[r2SCAN meta-GGA] CaNiCuSi [R3m, #160]: Ni–Si nearest-neighbor distance = 2.32 Å, Cu–Si nearest-neighbor distance = 2.39 Å, Ca–Ni nearest-neighbor distance = 2.84 Å
[r2SCAN meta-GGA] Mg5PdAu6 [Immm, #71]: Mg–Au nearest-neighbor distance = 2.75 Å, Pd–Au nearest-neighbor distance = 2.87 Å
[r2SCAN meta-GGA] BaAgGe [Pmma]: dNN(Ge–Ge) = 2.57 Å, Ag–Ge nearest-neighbor distance = 2.65 Å, Ba–Ge nearest-neighbor distance = 3.46 Å
[r2SCAN meta-GGA] Hf3FeN [Cmcm, #63]: Hf–N nearest-neighbor distance = 2.25 Å, Hf–Fe nearest-neighbor distance = 2.60 Å
[r2SCAN+rVV10] Cs3Dy3ZrS8 [R-3m, #166]: Zr–S nearest-neighbor distance = 2.61 Å, Dy–S nearest-neighbor distance = 2.72 Å, Cs–S nearest-neighbor distance = 3.45 Å
[r2SCAN meta-GGA] YRu4Si2 [P42/mnm, #136]: Ru–Si nearest-neighbor distance = 2.40 Å, Y–Si nearest-neighbor distance = 2.97 Å
[r2SCAN meta-GGA] CoNi2Pt [Pmm2]: Co–Ni nearest-neighbor distance = 2.39 Å, dNN(Ni–Ni) = 2.52 Å, Ni–Pt nearest-neighbor distance = 2.57 Å
[r2SCAN meta-GGA] Zr6ZnIn [P4/mmm]: Zr–Zn nearest-neighbor distance = 3.07 Å, dNN(Zr–Zr) = 3.07 Å, Zr–In nearest-neighbor distance = 3.12 Å
[r2SCAN meta-GGA] Mn2VGe [Fm-3m, #225]: Mn–Ge nearest-neighbor distance = 2.62 Å, Mn–V nearest-neighbor distance = 2.62 Å
[r2SCAN+rVV10] CaBiO2(NO3) [Imm2, #44]: N–O nearest-neighbor distance = 1.23 Å, Bi–O nearest-neighbor distance = 2.18 Å, Ca–O nearest-neighbor distance = 2.24 Å
[r2SCAN meta-GGA] Ca2Ni3PdSn4 [P-4m2, #115]: Ni–Sn nearest-neighbor distance = 2.49 Å, Pd–Sn nearest-neighbor distance = 2.60 Å, Ca–Sn nearest-neighbor distance = 3.34 Å
[r2SCAN+rVV10] NaAsF4 [P21/c, #14]: As–F nearest-neighbor distance = 1.77 Å, Na–F nearest-neighbor distance = 2.23 Å
[r2SCAN meta-GGA] V7Ge [Pm-3, #200]: dNN(V–V) = 2.31 Å, V–Ge nearest-neighbor distance = 2.66 Å
[r2SCAN+U+rVV10] K2MnSnCl6 [P-1, #2]: Mn–Cl nearest-neighbor distance = 2.53 Å, Sn–Cl nearest-neighbor distance = 2.80 Å, K–Cl nearest-neighbor distance = 3.10 Å
[r2SCAN meta-GGA] YSc2Au3 [P4/mmm, #123]: Sc–Au nearest-neighbor distance = 2.89 Å, Y–Au nearest-neighbor distance = 3.13 Å
[r2SCAN meta-GGA] NdZnTl [P63/mmc, #194]: Zn–Tl nearest-neighbor distance = 2.71 Å, Nd–Zn nearest-neighbor distance = 3.33 Å